Calculated properties

When hexagonal ZrTaN2 (space group P-6m2) is calculated with PET-OMat-S (machine-learned potential), the bulk modulus is 265 GPa.
We ran SevenNet-l3i5 (machine-learned potential) on rhombohedral Al2Hf5C3 (space group R-3m) and found that its bulk modulus is 141 GPa.